MACE-MPA-0 (machine-learned potential) gives Sc<sub>5</sub>IrGa<sub>2</sub> in I4/mmm a bulk modulus of 88 GPa.
SevenNet-l3i5 (machine-learned potential) gives Sn<sub>4</sub>Cd<sub>2</sub>S<sub>3</sub>Te<sub>3</sub> in P2/m a formation enthalpy of -0.31 eV atom⁻¹.
rSCAN predicts that RbK4CuAs2 in R-3m has a calculated lowest direct bandgap of 1.246 eV.
PET-OMat-S (machine-learned potential) predicts that La<sub>2</sub>FeIr<sub>4</sub>Sn<sub>3</sub> in P-4m2 has a formation enthalpy of -0.49 eV atom⁻¹.
DFT-r2SCAN predicts that FeCo<sub>2</sub>Ga<sub>3</sub> in P4/mmm ((001)-plane biaxial strain: +2%) has a calculated energy band gap of 0.00 eV.
DFT-r2SCAN predicts that Ni3P-type Ta<sub>3</sub>Ge has a unit-cell parameter a of 10.36 Å, a c-axis length of 5.161 Å, a crystal density of 14.76 g/cm^3, a mean nearest-neighbor separation of 2.625 Å, a d<sub>min</sub>(Ge–first shell) of 2.624 Å and a first-shell Ge bond distance (max.) of 2.925 Å. Experiment gives it a = 10.36, c = 5.16 Å (high-temperature, Fe3P type) and a density of 14.83 g/cm³ (Fe3P type, X-ray density, X-ray powder diffraction).
SG4 gives Pd<sub>2</sub>CoNiGe<sub>2</sub> in P-4m2 a volume of 13.2 A^3/atom.
DFT-PBEsol gives LiAgSi<sub>2</sub> in P-6m2 an elastic stiffness c44 of -3.28 GPa.